## Ru(tmm)(CO)2 adsorbed on Ru/Si-terminated CsCl-type RuSi(110), tmm: trimethylenemethane
optB88-vdW//rev-vdW-DF2 results
remark: the same calculation in rev-vdW-DF2 missed its lab check
formation energy w.r.t. Ru(s) + CH4(g) + H2O(g) + H2(g): 6.24 eV

## Cl⁻ + CoF⁺ ion-pair channel of gas-phase CoFCl under electron impact
CCSD(T)//ωB97X-D3(BJ) results
remark: not checked against measurements
thermochemical onset at 0 K: 9.49 eV